Simulation summary

Calculations on TaVMo6 (P4/mmm) with DFT-r2SCAN yield a density of states at the Fermi level with spin-orbit coupling of 0.48 per eV per atom.
Calculations on Ag3Sb2F18 (P21/c) with r²SCAN+rVV10 yield an energy above hull (E_hull) of 0.0 meV atom⁻¹, a cohesive energy Ec of 3.24 eV atom⁻¹, a density ρ of 4.87 g/cm^3 and a SOC-corrected formation energy of -1.884 eV atom⁻¹.
With DFT-r2SCAN, we obtain for cobalt monosilicide (C2/m) a volume of 10.6 Å^3/atom.
Calculations on AlIrBr6 (C2) with r²SCAN+rVV10 yield an energy above hull (E_hull) of 0.0 meV atom⁻¹, a cohesive energy Ec of 3.36 eV atom⁻¹, a density ρ of 5.47 g/cm^3 and a SOC-corrected formation energy of -0.824 eV atom⁻¹.